DFT results

Calculations on the reaction O-H* + MoO2Cl2 → O-MoO2Cl* + HCl at a full inhibitor layer of acetic acid (bound by AcOH + OH* → C2H3O2* + H2O; 3.9 per nm²), less one molecule per cell, on a-Ta2O5 (4.7 OH/nm²) (1.27 nm² cell, gas at 10 Pa) with transition-state theory on rev-vdW-DF2//r2SCAN+rVV10 (remark: not checked against measurements; from a constrained structure, not a true saddle; one patch of a glass that a learned potential made; other bonds change too; the slab has a lower form; with estimated vibrations) yield a log10 of the reverse rate constant in s⁻¹ (400 °C) of 8.9.

With transition-state theory on optB88-vdW//r2SCAN+rVV10, we obtain for the reaction MoOCl4 → MoOCl3* + Cl* at a full inhibitor layer of 3-hexyne (bound by hexyne → C6H9* + ½ H2; 3.4 per nm²), less one molecule per cell, on clean W(110) surface (1.48 nm² cell, gas at 10 Pa) (remark: not checked against measurements; from a constrained structure, not a true saddle; its electronic state is in doubt; with estimated vibrations) a log10 of the reverse rate constant in s⁻¹ (400 °C) of 12.2.

Calculations on the reaction Ru(tmm)(CO)3 → Ru(tmm)(CO)2* + CO* (Ru(tmm)(CO)3 = tricarbonyl(trimethylenemethane)ruthenium) at a full inhibitor layer of benzenethiol (bound by PhSH → C6H5S* + ½ H2; 2.8 per nm²), less one molecule per cell, on bare TiN(100) (1.78 nm² cell, gas at 10 Pa) with transition-state theory on r2SCAN+rVV10 (remark: not checked against measurements; a spectator ligand has slipped on or left its metal; an unconfirmed saddle; with estimated vibrations) yield a log10 of the reverse rate constant in s⁻¹ (250 °C) of -1.7.

With transition-state theory on rev-vdW-DF2//r2SCAN+rVV10, we obtain for the reaction Hf(NMe2)4 → C8H23HfN4* + H* (by C-H scission; Hf(NMe2)4 = tetrakis(dimethylamido)hafnium) at a full inhibitor layer of iodoethane (bound by EtI → C2H4* + I* + ½ H2; 2.5 per nm²), less one molecule per cell, on clean Ru(0001) surface (1.57 nm² cell, gas at 10 Pa) (remark: not checked against measurements; no path to this product was searched; the inhibitors move aside, over an unknown barrier; with estimated vibrations) a log10 of the reverse rate constant in s⁻¹ (250 °C) of 7.6.

With transition-state theory on optB88-vdW//r2SCAN+rVV10, we obtain for the reaction [C6H6N]* + HfI4 → I* + [C6H6N]HfI3 at a full inhibitor layer of aniline (bound by aniline + OH* → C6H6N* + H2O; 4.2 per nm²), less one molecule per cell, on amorphous HfO2 with 6.7 OH per nm² (1.19 nm² cell, gas at 10 Pa) (remark: not checked against measurements; from a constrained structure, not a true saddle; in the adsorbed product the ligand only bridges to the surface; one patch of a glass that a learned potential made; the constraint may raise the top; with estimated vibrations) a log10 of the reverse rate constant in s⁻¹ (250 °C) of 10.5.

Calculations on the reaction N-H* + PCl3 → N-PCl2* + HCl on a-Si2N2O with NH2, OH and NH surface densities of 1.7, 3.4 and 3.4 nm⁻² (1.18 nm² cell, gas at 10 Pa) with transition-state theory on rev-vdW-DF2//r2SCAN+rVV10 (remark: this method missed its lab check on sticking probabilities; its edge-sharing tetrahedra may be unusually reactive; one patch of a glass that a learned potential made; the adsorbed by-product has given its proton to another atom; the saddle covers only part of the step; the slab has a lower form) yield a log10 of the reverse rate constant in s⁻¹ (250 °C) of 0.4.

With transition-state theory on HSE06-D3(BJ)//r2SCAN+rVV10, we obtain for the reaction N-H* + MoCl5 → N-MoCl4* + HCl at a full inhibitor layer of hexafluoroacetylacetone (enol) (bound by Hhfac + NH2* → C5HO2F6* + NH3; 1.7 per nm²) on NH2/NH-terminated amorphous Si3N4 (4.3 NH2/nm², 4.3 NH/nm²) (1.16 nm² cell, gas at 10 Pa) (remark: not checked against measurements; its edge-sharing tetrahedra may be unusually reactive; one patch of a glass that a learned potential made; the slab has a lower form; with estimated vibrations) a log10 of the reverse rate constant in s⁻¹ (400 °C) of 9.5 and a log10 of the reaction probability per collision (400 °C) of -10.0.

Calculations on the reaction [C2H3O2]* + HfI4 → I* + [C2H3O2]HfI3* at a full inhibitor layer of acetic acid (bound by AcOH → C2H3O2* + ½ H2; 6.7 per nm²) on clean Cu(111) surface (1.48 nm² cell, gas at 10 Pa) with transition-state theory on r2SCAN+rVV10 (remark: not checked against measurements; a product has no bond to the surface, and might desorb; the top may be a constrained point on the way into the layer; with estimated vibrations) yield a log10 of the reverse rate constant in s⁻¹ (250 °C) of -1.1.

With transition-state theory on rev-vdW-DF2//r2SCAN+rVV10, we obtain for the reaction [C6H13S]* + MoCl5 → Cl* + [C6H13S]MoCl4 at a full inhibitor layer of hexanethiol (bound by HexSH + OH* → C6H13S* + H2O; 4.5 per nm²), less one molecule per cell, on amorphous Al2O3 with 7.2 OH per nm² (1.11 nm² cell, gas at 10 Pa) (remark: not checked against measurements; a higher saddle may lie on the way; from a constrained structure, not a true saddle; in the adsorbed product the ligand only bridges to the surface; one patch of a glass that a learned potential made; the products lie above the transition state; the slab has a lower form; the top may be a constrained point on the way into the layer; with estimated vibrations) a log10 of the reverse rate constant in s⁻¹ (400 °C) of 6.4.

Calculations on the reaction MoO2Cl2 → MoO2Cl* + Cl* on clean Pt(111) surface (1.07 nm² cell, gas at 10 Pa) with transition-state theory on optB88-vdW//r2SCAN+rVV10 (remark: r2SCAN+rVV10 missed its lab check on sticking probabilities; a higher saddle may lie on the way; a lower path may exist; its electronic state is in doubt) yield a log10 of the reverse rate constant in s⁻¹ (250 °C) of 10.8.

With transition-state theory on optB88-vdW//r2SCAN+rVV10, we obtain for the reaction O-H* + TiCl4 → O-TiCl3* + HCl on Cu2O(100) with a bridging OH density of 5.6 nm⁻², as a model of the native oxide on Cu (1.43 nm² cell, gas at 10 Pa) (remark: r2SCAN+rVV10 missed its lab check on sticking probabilities; other bonds change too; with estimated vibrations) a log10 of the reverse rate constant in s⁻¹ (250 °C) of 5.2.

With transition-state theory on optB88-vdW//r2SCAN+rVV10, we obtain for the reaction Ru(EtCp)2 → C14H17Ru* + H* (by C-H scission; Ru(EtCp)2 = bis(ethylcyclopentadienyl)ruthenium) at a full inhibitor layer of aniline (bound by aniline → C6H6N* + ½ H2; 3.4 per nm²), less one molecule per cell, on bare WC(0001), ending in W (0.88 nm² cell, gas at 10 Pa) (remark: not checked against measurements; with estimated vibrations) a log10 of the reverse rate constant in s⁻¹ (250 °C) of 4.2 and a log10 of the reaction probability per collision (250 °C) of 0.0.

Calculations on the reaction Mo(PhEt)2 → C16H19Mo* + H* (by C-H scission; Mo(PhEt)2 = bis(ethylbenzene)molybdenum) on clean Mo(110) surface (1.12 nm² cell, gas at 10 Pa) with transition-state theory on r2SCAN+rVV10 (remark: this method missed its lab check on sticking probabilities; a lower path may exist; crowded by its periodic images) yield a log10 of the reverse rate constant in s⁻¹ (250 °C) of -0.8.

With transition-state theory on optB88-vdW//r2SCAN+rVV10, we obtain for the reaction [C2H3O2]* + MoCl5 → Cl* + [C2H3O2]MoCl4* at a full inhibitor layer of acetic acid (bound by AcOH + OH* → C2H3O2* + H2O; 5.7 per nm²) on wz-CoO(0001) with 5.7 bridging OH nm⁻², as a model of the native oxide on cobalt (1.40 nm² cell, gas at 10 Pa) (remark: not checked against measurements; from a constrained structure, not a true saddle; its electronic state is in doubt; other bonds change too; this method nearly closes the oxide's gap; with estimated vibrations) a log10 of the reverse rate constant in s⁻¹ (400 °C) of 8.7.

Calculations on the reaction Hf(OiPr)4 → C12H27HfO4* + H* (by C-H scission; Hf(OiPr)4 = tetraisopropoxohafnium) on bare (001) face of TiSi2 in the C54 structure (Strukturbericht notation) (1.57 nm² cell, gas at 10 Pa) with transition-state theory on r2SCAN+rVV10 (remark: this method missed its lab check on sticking probabilities; the slab has a lower form; with estimated vibrations) yield a log10 of the reverse rate constant in s⁻¹ (250 °C) of 10.7 and a log10 of the reaction probability per collision (250 °C) of 0.0.

Calculations on the reaction O-H* + HfCl4 → O-HfCl3* + HCl on a-InGaZnO4 (6.9 OH/nm²) (1.16 nm² cell, gas at 10 Pa) with transition-state theory on ωB97M-V//r2SCAN+rVV10 (remark: r2SCAN+rVV10 missed its lab check on sticking probabilities; one patch of a glass that a learned potential made; the slab has a lower form) yield a log10 of the reverse rate constant in s⁻¹ (250 °C) of 10.3 and a log10 of the reaction probability per collision (250 °C) of 0.0.

Calculations on the reaction N-H* + MoOF4 → N-MoOF3* + HF on AlN(0001) with 0.75 ML NH2 + 0.25 ML NH3 on the surface Al atoms (1.00 nm² cell, gas at 10 Pa) with transition-state theory on r2SCAN+rVV10 (remark: this method missed its lab check on sticking probabilities; an unconfirmed saddle; other bonds change too; the polar slab has an unscreened field; the saddle may be that of another motion; with estimated vibrations) yield a log10 of the reverse rate constant in s⁻¹ (250 °C) of 3.3 and a log10 of the reaction probability per collision (250 °C) of -1.4.

With transition-state theory on HSE06-D3(BJ)//r2SCAN+rVV10, we obtain for the reaction C5H13O2Si* + H2 → C5H14O2Si + H* at a full inhibitor layer of trimethoxy(propyl)silane (bound by Si(nPr)(OMe)3 + H* → SiC5H13O2* + CH4O; 2.8 per nm²) on a-SiO2 (4.1 OH/nm²) (1.45 nm² cell, gas at 10 Pa) (remark: r2SCAN+rVV10 missed its lab check on layers' densities and losses; one patch of a glass that a learned potential made; the slab has a lower form) a log10 of the reverse rate constant in s⁻¹ (250 °C) of 3.1 and a log10 of the reaction probability per collision (250 °C) of -28.3.

Calculations on the reaction O-[C3H9Si]* + HfCl4 → O-HfCl3* + [C3H9Si]Cl at a full inhibitor layer of (dimethylamino)trimethylsilane (bound by SiMe3(NMe2) + H* → SiC3H9* + C2H7N; 3.4 per nm²) on a-TiO2 (4.1 OH/nm²) (1.46 nm² cell, gas at 10 Pa) with transition-state theory on HSE06-D3(BJ)//r2SCAN+rVV10 (remark: not checked against measurements; from a constrained structure, not a true saddle; includes a rearrangement of the surface; one patch of a glass that a learned potential made; the top may be a constrained point on the way into the layer; with estimated vibrations) yield a log10 of the reverse rate constant in s⁻¹ (250 °C) of 1.5.